## wurtzite beryllium oxide in P63mc, Be-vacancy-assisted migration of Be-site Ga, path: the lowest for long-range travel within one plane, charge -1
HSE06 results
remark: a rival form or path lies close; not checked against measurements
ΔP_min, lowest principal value of the transition-state elastic dipole tensor less the orientational average of the ground-state one (P > 0 for expansion): -1.5 eV
intermediate principal value of the saddle-point elastic dipole tensor relative to the orientation-averaged ground state (positive = expansive): 0.6 eV
maximum eigenvalue of the elastic dipole difference P_saddle − ⟨Pgs⟩, with ⟨ ⟩ the average over orientations (positive = expansive): 11.9 eV